Computed values

PBE run on Ta2CSi (R-3m, rhombohedral) finished: DOS within ~0.2 eV of E_F = 0.659 states/eV per atom, mean magnitude of the group velocity on the Fermi surface = 5.154 10⁵ m/s
LDA run on Ru2Ge3 (P-4c2, tetragonal), biaxially strained by -0.75% in the (001) plane finished: m_e* = 2.05 mₑ
MACE-MPA-0 (machine-learned potential) run on Fe2GaB2 (Cmmm, orthorhombic) finished: polycrystalline shear modulus in the Voigt-Reuss-Hill approximation = 101.7 GPa, Hill-averaged Young's modulus = 256.8 GPa, VRH Poisson's ratio = 0.263, polycrystalline longitudinal sound velocity = 6.488 km/s, aggregate shear-wave velocity V_S = 3.680 km/s, elastic-constant Debye temperature T_D = 586.1 K
PBEsol run on Pt2La (Fd-3m, cubic), same cell size and shape as Mg2La finished: calculated E_g = 0.00 eV
PBEsol run on HfCo2Si (P4/mmm), -0.5% uniaxial strain along [110] finished: average volume per atom = 12.4 Å³/atom
PBE run on wurtzite InSb, under uniaxial strain of +2.4% in the [11-20] direction finished: strain-induced change in total energy = 3.090 meV per atom, uniaxial stress (+ tensile, − compressive) = 1.172 GPa
PBE run on Al3P2As (P3m1, trigonal), biaxially strained by +2.4% in the (0001) plane finished: static dielectric constant κ = 11.1
LAK run on Sc6SSe4Te4, sheet finished: calculated direct gap E_g,dir = 1.540 eV
LDA run on Sc2InAlN4 (C2/m) finished: E_form = -1.52 eV atom⁻¹
PBE run on zinc-blende ZnS, biaxially strained by -1.5% in the (001) plane finished: calculated direct gap E_g,dir = 2.231 eV; vs expt.: unstrained ZnS (β, F-43m): band gap 3.66 eV
HSE06 run on GeSiO4 (Cmmm, orthorhombic) finished: calculated E_g = 4.75 eV
PET-MAD-S 1.6 (machine-learned potential) run on Hf3Mo3C2N4 (P3m1, trigonal) finished: bulk modulus B_0 = 264 GPa
WC run on Hf2Ti2AlN3 (P-3m1, trigonal), biaxially strained by +1.5% in the (0001) plane finished: DOS within ~0.4 eV of E_F = 0.307 states/eV per atom
rev-vdW-DF2 run on SnGeSSe (Pmc2_1, orthorhombic) finished: hole conductivity effective mass (directional harmonic mean) = 0.387 mₑ
PBEsol run on YInAl2N4 (C2/m) finished: static dielectric constant κ = 30.9
PBE run on Cu2CdSnO4 (P4mm, tetragonal) finished: total magnetic moment per atom = 0.04 μ_B/atom
RPBE run on CoCu5Sn6 (R-3, rhombohedral), biaxially strained by -1.5% in the (0001) plane finished: DOS within ~0.4 eV of E_F = 0.433 states/eV per atom
MACE-MPA-0+D3(BJ) (machine-learned potential) run on trigonal Te (P3121), -2% uniaxial strain along [1-100] (remark: doubtful: it relaxed to a cell whose proportions differ from the given one's by over 8%) finished: strain-induced change in total energy = 0.703 meV per atom, uniaxial stress (+ tensile, − compressive) = -0.342 GPa
WC run on rutile GeO2, external pressure of 4 GPa finished: calculated direct gap E_g,dir = 1.099 eV; vs expt.: GeO2 (rutile, P42/mnm) at ambient pressure: band gap 4.68 eV
LDA run on Cr2SbP2 (P6_3/mmc, hexagonal) finished: DOS within ~0.2 eV of E_F = 1.020 states/eV per atom
PBEsol run on NaLiBa2Bi2 (P-62m) finished: m_e* = 0.07 mₑ
PBE run on TiVWN3 (P3m1, trigonal) finished: DOS within ~0.2 eV of E_F = 0.511 states/eV per atom
rev-vdW-DF2 run on AlB2N3 (Cm, monoclinic) finished: minimum distance from B to its nearest neighbors = 1.480 angstrom, maximum first-shell bond length around boron = 1.490 angstrom
PBEsol run on Cu2PbO2 (C2/c), +1.12% shear strain between [001] and [010] finished: strain-induced change in total energy = 0.126 meV per atom, τ = 0.244 GPa